HSE run on Ba2ZnO3 in C2/c finished: calculated bandgap energy = 4.46 eV
r²SCAN+U run on Fe8VO4(PO4)7 in P1, #1 finished: mean atomic volume = 16.4 Å^3/atom
r²SCAN+U+rVV10 run on Mn2SiO4 in Pnma finished: formation energy = -2.52 eV/atom [expt.: formation enthalpy -413.5 kcal/mol, or -2.562 eV/atom (tephroite, 298 K)]
r²SCAN run on La3Ge2Si2 in Immm, #71 finished: mean atomic volume = 24.7 Å^3/atom
r²SCAN run on Mn in Im-3m finished: volumetric mass density = 6.11 g/cm^3, E_hull (compound itself excluded from the hull) = 0 meV per atom, cohesive energy (E_coh) = 3.23 eV/atom, DOS(EF) = 0.71 per eV per atom [expt.: density 6.3 g/cm³ (δ (bcc), high-temperature phase, listed under 20 C); Mn (I-43m): cohesive energy 283.3 kJ/mol, or 2.936 eV per atom]
r²SCAN run on SnO(SO4) in C2/c, #15 finished: STH level depth = 2.49 eV, EST (hole) = 1.115 eV
r²SCAN+rVV10 run on Cu2PdTe6 in P-31m, #162 finished: mean atomic volume = 23.7 Å^3/atom
DD-r²SCANH with spin-orbit coupling run on paralstonite BaCa(CO3)2 finished: energy by which the lowest direct gap exceeds the band gap with the DD-r2SCANH functional = 0.00 eV
r²SCAN+rVV10, against HSE06's band edges run on In4AsP3 in P-43m, #215, point defect S_i finished: depth of the donor charge transition level from the CBM = 0.85 eV, deepest defect level measured from the nearest band edge = 0.29 eV
r²SCAN run on (10-11)-oriented Mn10Pb3Sn3 surface in P-62m, #189 (remark: perhaps lowered by a distortion) finished: E_surf = 0.60 J/m^2
HSE run on NdHfSbO6 in P312 finished: volumetric mass density = 7.12 g/cm^3, E_hull (compound itself excluded from the hull) = 39 meV per atom
GGA-PBEsol run on Co7Ni2 in P-31m, #162 finished: formation energy = 0.01 eV/atom
HSEsol run on AgSi29N40 in P1, #1 finished: calculated bandgap energy = 0.86 eV
r²SCAN+U run on Sr2Cu3O5 in Cmmm, #65 finished: K0 = 115 GPa
GGA-PBEsol run on (11-21)-oriented Sc6O surface in P-31m, #162 finished: E_surf = 1.33 J/m^2
LDA run on Ti3SnC2 in P63/mmc, #194 finished: elastic shear modulus = 129 GPa, modulus of elasticity = 313 GPa [expt.: Young's modulus 245 GPa (312 MAX phase, polycrystal, 298 K, nanoindentation)]
r²SCAN+rVV10 run on Be2C in Fm-3m, #225 finished: calculated bandgap energy = 1.50 eV
r²SCAN run on BaPt5Si2 in Immm, #71 finished: elastic shear modulus = 59 GPa, modulus of elasticity = 155 GPa
r²SCAN run on (01-12)-oriented Zr2Be2In surface in P-3m1, #164 (remark: perhaps lowered by a distortion) finished: E_surf = 0.23 J/m^2
r²SCAN+rVV10 run on Ni4HgSb12 in Im-3 finished: mean atomic volume = 22.9 Å^3/atom
r²SCAN run on CaGa2B2O7 in Cmcm, #63 finished: formation energy = -2.55 eV/atom
the study of a defect in HSE06 (with r²SCAN's lattice and size correction) run on Ba4ZrO6 in R-3c, #167, point defect F_O finished: depth of the deepest CTL from the closest band edge (HSE06 hybrid functional) = 0.35 eV, HSE06 dopant donor ionization energy EC − ED = 0.35 eV
r²SCAN run on Ta2Ni5 in Ibam, (100) surface, no spin finished: E_surf = 2.54 J/m^2
r²SCANh run on Lu6CuIn5O18 in Cm, #8 finished: calculated bandgap energy = 1.72 eV